Computed values

When near-interfacial V_O defect containing 2 added H atoms, a-SiO$_{2}$ on a-InGaZnO$_{4}$ (d$_{int}$ = 0.3 Å (in a-SiO$_{2}$, from interface #1)) is calculated with r2SCAN meta-GGA (remark: one site in one model; a nearby site is lower; a lower state of another sort isn't counted; not checked against measurements), the total binding energy with respect to 2 isolated H atoms (positive = stable), with the charge state held at +2 is 6.74 eV, the total detachment energy of 2 H to free atoms, Fermi level at midgap of amorphous InGaZnO$_{4}$ is 6.74 eV and the total binding energy with respect to 2 isolated H atoms (positive = stable), Fermi level at the a-InGaZnO$_{4}$ conduction band edge is 6.74 eV. We ran HSE06 on r²SCAN+rVV10 geometries on α-PbO2-type TiO2 with 1 Ca for Ti and 1 O vacancy in 16 formula units (lowest arrangement found, stress-free, space group P1) (remark: not checked against measurements; the α-PbO2-type cell is partly reconstructed; the α-PbO2-type cell's phonons weren't tested) and found that its theoretical band gap is 4.32 eV. We ran RPBE//r²SCAN+rVV10 on the reaction O-SiMe3* + ZrCl4 → O-ZrCl3* + SiMe3Cl (inhibitor's displacement; following O-H* + SiMe3(NMe2) → O-SiMe3* + HNMe2; the grafted Si is bonded to one O of the surface) on hydroxylated (101) surface of α-cristobalite SiO$_{2}$, 4.9 OH nm⁻², all single silanols (in-plane supercell area 1.63 nm²) (remark: not checked against measurements; a higher saddle may lie on the way) and found that its energy barrier measured from the adsorbed state is 2.01 eV, its transition-state energy relative to the separated reactants is 2.57 eV, its reverse reaction barrier relative to the adsorbed product state is 1.87 eV and its overall kinetic barrier for reaction and desorption (largest cumulative climb between any state and a later one) is 2.57 eV. When Cl on O's site in amorphous In-Ga-Zn oxide (In:Ga:Zn = 2:1:2) (at an O site originally bonded to Ga at 1.94 Å, Zn at 1.98 Å, Zn at 1.99 Å, In at 2.22 Å) is calculated with HSE06 (relaxed in HSE06) (remark: a learned potential made the glass; not checked against measurements; one site in one model), the energy of the oxygen vacancy filling reaction with half a molecule of Cl$_{2}$ (defect charge 0 unfilled and +1 filled, Fermi level at the conduction band minimum, negative if favoured) is -2.10 eV. We ran r2SCAN meta-GGA on interstitial O at the asymmetric 35.4° grain boundary (1 -4 1)/(-11 -4 5) (Σ27) in fcc Rh (site ranked 2 of 146 from the most stable by a learned potential, 1.09 solute atoms per nm²) and found that its shortest O-Rh contact is 1.96 Å, its Bader charge on the oxygen solute is -0.89 e and its V$_{Voronoi}$(O solute) is 12.5 Å^3. We ran LDA on r²SCAN geometries on [100](011) slip in W [Pm$\bar{3}$n, #223] (cut between adjacent atomic planes with a spacing of 0.89 Å) (remark: not checked against measurements) and found that its unstable stacking-fault energy, also relaxed sideways is 2523 mJ/m². When interstitial Si in diamond cubic Si [Fd-3m] (charge +2, Td symmetry, atom: the defect's Si, with 10 Si as neighbours) is calculated with r2SCAN meta-GGA, the Einstein frequency along the stiffest axis (all other atoms fixed) is 242 1/cm, the ν̃_E (intermediate-stiffness axis, all other atoms fixed) is 242 1/cm, the single-atom vibrational frequency in the softest direction with all other atoms frozen is 241 1/cm and the Einstein wavenumber ν̃_E in the stiffest direction with the remaining atoms held fixed (supercell of 64 sites, one k-point) is 241 1/cm. When the gas-phase reaction NF2Cl → NF2 + Cl is calculated with CCSD(T)//PBE0-D3(BJ) (remark: not checked against measurements), the BDE at 298 K is 144.1 kJ mol⁻¹. We ran r2SCAN meta-GGA on the asymmetric 40.5° grain boundary (5 -14 3)/(-5 -13 6) (Σ23) in CsCl-type ScAl (remark: not checked against measurements; may depend on the cell's size) and found that its grain-boundary energy γ$_{GB}$ is 0.73 J/m². We ran transition-state theory with Eckart tunneling on PBE0-D3(BJ)//ωB97X-D3(BJ) on the gas-phase reaction HF + cyclo[CH2SiH2CH2SiH2] → CH3SiH2CH2SiH2F (second reactant: a molecular model of a carbosilane ring of two Si; surface modeled: a low-k organosilicate) (remark: not checked against measurements) and found that its log10 of the high-pressure-limit rate constant (cm³ molecule⁻¹ s⁻¹) at 100 °C is -25.6, its log10 of the high-pressure-limit rate constant (cm³ molecule⁻¹ s⁻¹) at 200 °C is -22.9, its log10 of the high-pressure-limit rate constant (cm³ molecule⁻¹ s⁻¹) at 300 °C is -21.1 and its log10 of the high-pressure-limit rate constant (cm³ molecule⁻¹ s⁻¹) at 400 °C is -19.8. When gaseous GeCl3(Me-amd)⁻ (doublet, anion of: trichloro(N,N'-dimethylacetamidinato)germane) is calculated with ωB97X-D3(BJ), the maximum Hirshfeld atomic spin population for Cl is 0.18 and the Hirshfeld spin population on the N,N'-dimethylacetamidinato ligand is 0.08. When the gas-phase ion-pair formation e⁻ + IrCp(CO)(py) → IrCp(py)⁻ (rearranged) + CO⁺ + e⁻ (py: pyridine) is calculated with ωB97M-V//ωB97X-D3(BJ) (remark: not checked against measurements), the E$_{th}$ (thermochemical, 0 K) is 15.30 eV.